Calculated properties

Within hybrid DFT (HSE06), cubic HLi3S (space group #221) is found to have a calculated band gap of 5.27 eV.
Within r2SCAN+rVV10, monoclinic BaS4Sb2 (space group #12) is found to have a calculated band gap of 0.39 eV.